First-principles data

- 2H-Si, strained +3% in shear between [1-100] and [0001]: PET-MAD-S 1.6 (machine-learned potential) softest optical mode frequency at q = 0 (negative if unstable) 120.7 cm^-1
- Mo4SeTe7 in #8: r2SCAN+rVV10 atomic volume 25.1 Å^3/atom
- CaAgSeBr in R-3m, on the lattice of CaAgSeI: SevenNet-0+D3(BJ) (machine-learned potential) (remark: without LO-TO splitting) highest phonon wavenumber at q = 0 (without LO–TO splitting) 203 cm^-1
- Hg5S2Se2Te in #160: PET-OMat-S+D3(BJ) (machine-learned potential) atomic volume 29.1 Å^3/atom